{"formula": "ordered NbW0.75Mo0.25", "sg": "Pmmm, #47", "xc": "r²SCAN", "avg. Bader charge (Nb) [e]": 0.66, "avg. Bader charge (W) [e]": -0.71, "avg. Bader charge (Mo) [e]": -0.48}
{"formula": "Ag2Zn", "sg": "I4/mmm", "xc": "r²SCAN", "volume per atom [Å^3/atom]": 16}
{"formula": "ZnP2", "sg": "Pna21", "xc": "r²SCAN", "m_e*[001] [m_0]": 0.45, "effective electron mass in the b direction [m_0]": 0.55, "electron effective mass along a [m_0]": 0.78}
{"formula": "V-Rh-Ir compound V5RhIr4", "sg": "P4/mmm, #123", "xc": "r²SCAN", "volume per atom [Å^3/atom]": 14}
{"formula": "Fe-Hf-Al compound Fe2HfAl", "sg": "Fm-3m, #225", "xc": "r²SCAN", "d_NN(Fe–Al) [angstrom]": 2.65, "d_NN(Fe–Hf) [angstrom]": 2.65}
{"formula": "Ba5Bi5O13 (barium bismuth oxide)", "sg": "C2, #5", "xc": "HSE06", "calculated bandgap energy [eV]": 1.0}
{"formula": "Li2MgSbS4", "sg": "Imma", "xc": "r²SCAN", "interband contribution to ε_2 at 0.5 eV": 2.0, "interband contribution to ε_2 at 0.75 eV": 0.12, "interband contribution to ε_2 at 1 eV": 0.06, "interband contribution to ε_2 at 1.25 eV": 0.60, "interband contribution to ε_2 at 1.5 eV": 1.0, "interband contribution to ε_2 at 2 eV": 1.5}
{"formula": "Y4Cu3Ga", "sg": "R-3m", "xc": "r²SCAN", "bulk modulus B_0 [GPa]": 73}
{"formula": "BaCuInS3", "sg": "Cmcm", "xc": "r²SCAN", "electron effective mass [m_0]": 0.31}
{"formula": "Sr-Mg-Bi compound SrMg5Bi4", "sg": "P-3m1, #164", "xc": "r2SCAN+rVV10", "volume per atom [Å^3/atom]": 30}
{"formula": "Ti8Sn4ON3", "sg": "P-3m1, #164", "xc": "r²SCAN", "heat of formation [eV atom⁻¹]": -1.2}
{"formula": "ZnGa3Al4", "sg": "Imm2", "xc": "r²SCAN", "Zn 3d contribution to N(E_F) in states per eV per Zn atom": 0.012, "Ga 4s contribution to N(E_F) in states per eV per Ga atom": 0.083, "Ga 4p contribution to N(E_F) in states per eV per Ga atom": 0.30, "Al 3p contribution to N(E_F) in states per eV per Al atom": 0.23}
{"formula": "La2CoB10", "sg": "Pbam", "xc": "r²SCAN", "zz component of the La electric-field-gradient tensor in its principal axis system [×10²¹ V/m²]": 5.74, "EFG asymmetry (La)": 0.32, "La quadrupolar coupling magnitude [MHz]": 28.6, "frequency of the uppermost La NQR line [MHz]": 6.06, "zz component of the Co electric-field-gradient tensor in its principal axis system [×10²¹ V/m²]": 6.11, "EFG asymmetry (Co)": 0.29}
{"formula": "C14H10O4", "sg": "P2/c", "xc": "r2SCAN+SOC", "E_g (r2SCAN+SOC) [eV]": 2.60}
{"formula": "Sc-Nb-Pd compound ScNbPd14", "sg": "P4/mmm, #123", "xc": "r²SCAN", "reflectance at 450 nm [%]": 60, "reflectance at 550 nm [%]": 63, "reflectance at 633 nm [%]": 64, "reflectance at 650 nm [%]": 65}
{"formula": "Sr-Zn-Al compound Sr3Zn9Al2", "sg": "Immm, #71", "xc": "r²SCAN", "first-neighbor distance r(Zn–Zn) [angstrom]": 2.59, "d_NN(Zn–Al) [angstrom]": 2.65, "d_NN(Sr–Zn) [angstrom]": 3.15}